formula & space group & case & theory & result & observed \\
\hline
VMn$_{2}$ & P$\bar{3}$m1 & - & r²SCAN & density 6.38 g/cm³; atomization energy per atom 3.85 eV atom⁻¹; density of states at the Fermi level 0.534 per eV per atom & - \\
Bi$_{2}$CuO$_{6}$ & P2$_{1}$/c & - & r²SCAN & density 8.36 g/cm³; decomposition energy (negative if stable) 88 meV/atom; atomization energy per atom 3.66 eV atom⁻¹; density of states at the Fermi level 0.24 per eV per atom & - \\
petzite AuAg3Te2 & - & - & r2SCAN+rVV10 & density 9.25 g/cm³; decomposition energy (negative if stable) 2 meV/atom; atomization energy per atom 3.13 eV atom⁻¹ & density 9.214 g/cm³ (petzite, cubic, 298 K, X-ray density) \\
Cu2FeGa3O7 & R3m & - & r2SCAN+U+rVV10 & density 5.91 g/cm³; decomposition energy (negative if stable) 80 meV/atom & - \\
Cr$_{3}$SiTe$_{4}$ & Cmmm & no spin & r²SCAN & density 5.46 g/cm³; atomization energy per atom 2.76 eV atom⁻¹; density of states at the Fermi level 0.924 per eV per atom & - \\
Ca$_{2}$PtGeP$_{4}$ & P1 & - & r²SCAN & density 4.66 g/cm³; decomposition energy (negative if stable) 61 meV/atom; atomization energy per atom 4.30 eV atom⁻¹ & - \\
NiCoS4 & P21/c & - & r²SCAN & density 4.63 g/cm³; decomposition energy (negative if stable) 7 meV/atom; atomization energy per atom 3.97 eV atom⁻¹; density of states at the Fermi level 0.16 per eV per atom & - \\
LiScCoSb & F$\bar{4}$3m & - & r²SCAN & density 6.44 g/cm³; atomization energy per atom 3.76 eV atom⁻¹ & - \\
MgTiN$_{2}$ & R$\bar{3}$m & - & r²SCAN & density 4.26 g/cm³; decomposition energy (negative if stable) -119 meV/atom; atomization energy per atom 5.56 eV atom⁻¹ & - \\
Bi$_{4}$O$_{5}$S & P$\bar{1}$ & - & r2SCAN+rVV10 & density 9.03 g/cm³; decomposition energy (negative if stable) 36 meV/atom; atomization energy per atom 3.94 eV atom⁻¹ & - \\
Mo$_{3}$CoP$_{4}$ & P$\bar{6}$m2 & - & r2SCAN+rVV10 & density 7.16 g/cm³; decomposition energy (negative if stable) 49 meV/atom; atomization energy per atom 5.28 eV atom⁻¹; density of states at the Fermi level 0.30 per eV per atom & - \\
Co$_{3}$Cu$_{5}$ & R$\bar{3}$m & - & r²SCAN & density 9.10 g/cm³; decomposition energy (negative if stable) 97 meV/atom; atomization energy per atom 4.11 eV atom⁻¹; density of states at the Fermi level 0.50 per eV per atom & - \\
ordered In$_{0.25}$Al$_{0.75}$N & P2$_{1}$ & - & r²SCAN & density 4.54 g/cm³; decomposition energy (negative if stable) 35 meV/atom; atomization energy per atom 5.25 eV atom⁻¹ & - \\
BaV$_{3}$NS$_{4}$ & Pm & - & r²SCAN & density 4.09 g/cm³; decomposition energy (negative if stable) 130 meV/atom; atomization energy per atom 5.05 eV atom⁻¹; density of states at the Fermi level 0.21 per eV per atom & - \\
In2SbTe2 & Cm & - & r2SCAN+rVV10 & density 5.67 g/cm³; decomposition energy (negative if stable) 35 meV/atom; atomization energy per atom 2.94 eV atom⁻¹ & - \\
Li$_{2}$Mn$_{2}$GeO$_{5}$ & P2$_{1}$ & - & r²SCAN & density 3.98 g/cm³; decomposition energy (negative if stable) 25 meV/atom; atomization energy per atom 4.81 eV atom⁻¹ & - \\
CuMgCdInSe$_{4}$ & I$\bar{4}$ & - & r2SCAN+rVV10 & density 5.10 g/cm³; atomization energy per atom 3.39 eV atom⁻¹ & - \\
VNiP$_{8}$ & P$\bar{3}$1c & - & r²SCAN & density 4.04 g/cm³; decomposition energy (negative if stable) 32 meV/atom; atomization energy per atom 3.97 eV atom⁻¹; density of states at the Fermi level 0.18 per eV per atom & - \\
TiTc$_{3}$O$_{12}$ & R3 & - & r²SCAN & density 4.45 g/cm³; decomposition energy (negative if stable) 82 meV/atom; atomization energy per atom 5.26 eV atom⁻¹; density of states at the Fermi level 0.27 per eV per atom & - \\
LaFe2Si2 & I4/mmm & - & r²SCAN & density 5.94 g/cm³; atomization energy per atom 5.00 eV atom⁻¹; density of states at the Fermi level 0.532 per eV per atom & - \\
MnTi$_{3}$N$_{3}$ & P4/nmm & - & r²SCAN & density 5.68 g/cm³; decomposition energy (negative if stable) 34 meV/atom; atomization energy per atom 6.15 eV atom⁻¹; density of states at the Fermi level 0.44 per eV per atom & - \\
Zr3PtB3 & P1 & - & r²SCAN & density 8.63 g/cm³; decomposition energy (negative if stable) 65 meV/atom; atomization energy per atom 6.87 eV atom⁻¹; density of states at the Fermi level 0.30 per eV per atom & - \\
bilayer strontium ruthenate & Ccce & - & r²SCAN & density 6.09 g/cm³; decomposition energy (negative if stable) -1 meV/atom; atomization energy per atom 5.39 eV atom⁻¹; density of states at the Fermi level 0.24 per eV per atom & - \\
AcPtPb & P6$_{3}$/mmc & - & r²SCAN & density 12.22 g/cm³; decomposition energy (negative if stable) 101 meV/atom; atomization energy per atom 4.86 eV atom⁻¹; density of states at the Fermi level 0.66 per eV per atom & - \\